Calculated properties

formula & method & formation energy from the elements [eV atom⁻¹] & measured \\
\hline
cuprite-type disilver oxide & GGA-PBEsol & -0.04 & formation enthalpy = -31.1 kJ/mol (298.15 K) \\